{"compound": "ordered AlTe0.25Se0.5S0.25", "space_group": "Pm", "method": "rev-vdW-DF2", "remark": "doubtful: it includes the strain energy of another functional's geometry", "formation energy per atom [eV atom⁻¹]": -0.69}
{"compound": "CaGeTe2", "space_group": "R-3m", "method": "rSCAN", "remark": "doubtful: it includes the strain energy of another functional's geometry", "formation energy per atom [eV atom⁻¹]": -0.87}